Computed values

crystal; system; functional; remark; result
bare Mo(110); "reaction [C4H10N]* + MoO2Cl2 → Cl* + [C4H10N]MoO2Cl* at a full inhibitor layer of butylamine (bound by BuNH2 → C4H10N* + ½ H2; 5.9 per nm²), less one molecule per cell,, 1.54 nm² cell"; rev-vdW-DF2//r2SCAN+rVV10; "not checked against measurements; other bonds change too"; "reaction energy (from the separated reactants to the adsorbed products) -3.92 eV; reaction energy (from the separated reactants to the separated products) -0.16 eV"
the reaction AlH2(CH2CHCH2)* → AlH2* + CH2CHCH2* on Al/Ni-terminated NiAl(110); -; r2SCAN+rVV10//rev-vdW-DF2; this method puts whole depositions too far uphill; reaction energy (each species adsorbed separately) 0.25 eV
Ru(0001) at a terrace loading of 6.0 Cl/nm²; etch step *RuCl2 + *Cl → RuCl3(g) (the Ru is an adatom, and takes Cl from the terrace), 1.01 nm² cell; rev-vdW-DF2//r2SCAN+rVV10; not checked against measurements; reaction energy (to the adsorbed product in its lowest form found) -0.21 eV
W(110) with a (2×1) overlayer of 0.5 ML O in threefold hollow sites; reaction H2 → H* + H* (with one H going to the surface's O), 1.13 nm² cell; rev-vdW-DF2//r2SCAN+rVV10; not checked against measurements; reaction energy (from the separated reactants to the adsorbed products) -0.04 eV
clean copper (111) surface; "reaction [C4H9S]* + Hf(MeCp)2Me(OMe) → Me* + [C4H9S]Hf(MeCp)2(OMe)* (Hf(MeCp)2Me(OMe) = methoxo(methyl)bis(methylcyclopentadienyl)hafnium) at a full inhibitor layer of butanethiol (bound by BuSH → C4H9S* + ½ H2; 6.1 per nm²), 1.48 nm² cell"; optB88-vdW//r2SCAN+rVV10; "not checked against measurements; a product has no bond to the surface, and might desorb; a surface atom is drawn up, over an unknown barrier"; reaction energy (from the separated reactants to the adsorbed products) 0.53 eV
a-Si3N4 slab terminated by NH2 (4.3 nm⁻²) and NH (4.3 nm⁻²); "reaction [C4H10N]H* + HfCp(NMe2)3 → [C4H10N]Hf(C5H5)(NMe2)2* + HNMe2 (HfCp(NMe2)3 = (cyclopentadienyl)tris(dimethylamido)hafnium) at a full inhibitor layer of butylamine (bound by BuNH2 → C4H11N*; 1.7 per nm²), 1.16 nm² cell"; HSE06-D3(BJ)//r2SCAN+rVV10; "not checked against measurements; a product has no bond to the surface, and might desorb; its edge-sharing tetrahedra may be unusually reactive; one patch of a glass that a learned potential made; other bonds change too; the slab has a lower form"; "reaction energy (from the separated reactants to the adsorbed products) -0.70 eV; reaction energy (from the separated reactants to the separated products) -0.40 eV"
amorphous SiO2 with 4.1×10¹⁴ OH/cm²; "reaction O-[C3H9Si]* + Ru(EtCp)(dmpd) → O-Ru(EtCp)* + [C3H9Si]dmpd (Ru(EtCp)(dmpd) = (2,4-dimethylpentadienyl)(ethylcyclopentadienyl)ruthenium) at a full inhibitor layer of (dimethylamino)trimethylsilane (bound by SiMe3(NMe2) + H* → SiC3H9* + C2H7N; 2.8 per nm²), less one molecule per cell,, 1.45 nm² cell"; rev-vdW-DF2//r2SCAN+rVV10; "not checked against measurements; one patch of a glass that a learned potential made; the slab has a lower form"; reaction energy (from the separated reactants to the adsorbed products) 2.09 eV
reaction Ir(MeCp)(chd)* + O* → Ir(MeCp)* + cyclo[CH(O)CHCH2CH2CHCH]* on Ir(111); chd: 1,3-cyclohexadiene; optB88-vdW//rev-vdW-DF2; this method puts whole depositions too far uphill; reaction energy (each species adsorbed separately) -2.48 eV
CH2CHCCH(ads) → CHCHCCH(ads) + H(ads) on CoSi2(110) with mixed Co/Si termination; -; RPBE//rev-vdW-DF2; not checked against measurements; reaction energy (each species adsorbed separately) 0.02 eV
the reaction NH2NH* → NH2N* + H* on Hf/N-terminated HfN(100); -; optB88-vdW//rev-vdW-DF2; "not checked against measurements; the program warned about an electronic state"; reaction energy (each species adsorbed separately) 0.47 eV
amorphous Al2O3 with 7.2×10¹⁴ OH/cm²; reaction O-H* + WOCl4 → O-WOCl3* + HCl, 1.11 nm² cell; r2SCAN+rVV10; "not checked against measurements; one patch of a glass that a learned potential made; other bonds change too; the slab has a lower form"; "reaction energy (from the separated reactants to the adsorbed products) -1.77 eV; reaction energy (from the separated reactants to the separated products) -1.25 eV; desorption energy of the gaseous product 0.52 eV"
amorphous TiO2 with 4.1×10¹⁴ OH/cm²; reaction O-H* + MoF6 → O-MoF5* + HF (with that O pulled off the surface in the product's settled form), 1.46 nm² cell; rev-vdW-DF2//r2SCAN+rVV10; "not checked against measurements; one patch of a glass that a learned potential made"; "reaction energy (from the separated reactants to the adsorbed products) -0.12 eV; reaction energy (from the separated reactants to the separated products) 0.22 eV; reaction energy (from the separated reactants to the separated products, with the surface annealed) -0.58 eV; desorption energy of the gaseous product 0.35 eV"
elementary step RuCl2(CO)3(ads) + H(ads) → RuCl(CO)3(ads) + HCl(ads) on the Al-terminated (100) surface of RuAl; -; rev-vdW-DF2; this method puts whole depositions too far uphill; reaction energy (each species adsorbed separately) 1.07 eV
scission of SiH2F2* into SiHF2* and H* on Si-terminated MnP-type RhSi(011) (cell axes ordered b < a < c); -; r2SCAN+rVV10//rev-vdW-DF2; not checked against measurements; reaction energy (each species adsorbed separately) -1.04 eV
amorphous Si2N2O slab bearing NH2 (1.7 nm⁻²), OH (3.4 nm⁻²) and NH (3.4 nm⁻²); reaction O-H* + Si2H6 → O-SiH2(SiH3)* + H2, 1.18 nm² cell; r2SCAN+rVV10; "not checked against measurements; its edge-sharing tetrahedra may be unusually reactive; one patch of a glass that a learned potential made; the slab has a lower form"; "reaction energy (from the separated reactants to the adsorbed products) -0.96 eV; reaction energy (from the separated reactants to the separated products) -0.99 eV"
the reaction NH* + O* → OH* + N* on Co(0001); -; optB88-vdW//rev-vdW-DF2; not checked against measurements; reaction energy (each species adsorbed separately) 0.39 eV